EuRh2 in Fd-3m / PBEsol+U / average DOS within approximately ±0.2 eV of the Fermi level 1.390 states/eV per atom / spin polarization P close to the Fermi level 46.36 % / maximum local spin moment 6.690 μB
CaPtSe3 in P63/mmc / vdW-DF-C09 / average DOS within approximately ±0.2 eV of the Fermi level 0.157 states/eV per atom
Ag3Sn5 in Pmmm / r2SCAN meta-GGA (remark: doubtful) / average DOS within approximately ±0.2 eV of the Fermi level 0.314 states/eV per atom
Mn2AlInN in P4/mmm, constrained to the Mn2FeInN lattice / DFT (PBEsol) / average DOS within approximately ±0.2 eV of the Fermi level 0.849 states/eV per atom / spin polarization P close to the Fermi level -23.29 % / maximum local spin moment 1.220 μB / magnetocrystalline anisotropy per atom (positive favours an easy axis over an easy plane) 0.028 meV per atom / magneto-crystalline anisotropy energy (MAE) per volume (positive values favour an easy axis) 0.396 MJ/m³ / orbital contribution to the magnetic moment of the most magnetic element 0.013 μB